compound & system & functional & remark & ¹⁷O quadrupole coupling constant (C_Q) [MHz] \\
\hline
amorphous InGaZnO4 with a low mass density of 4.75 g cm⁻³ & O atom (bonded to 1 In, 1 Ga and 1 Zn; 2.89 Å from the defect) at interstitial H (charge +1; as a hydroxyl; nearest metals Zn at 2.4 Å, Ga at 2.5 Å, Ga at 2.6 Å, In at 2.8 Å and In at 3.0 Å) & HSE06 on r2SCAN geometries & such values missed their lab check; a learned potential made the glass; includes a lasting rearrangement of the glass & 5.87 \\